When a Si atom (in SiH2; bonded to 2 H, and to N of the surface) of the adsorbed product of the step SiH3* → SiH2* + H* (earlier: SiH3(NiPr2) dissociates at its bond to NiPr2) on bare (100) face of TiN (coverage 0.86 per nm²) is calculated with r2SCAN+rVV10 (remark: the product may have lower forms), the bond length Si-H is 1.59 Å, the bond length Si-N (to the surface) is 1.81 Å and the height above the adsorbate-free surface's top heavy atom is 1.8 Å.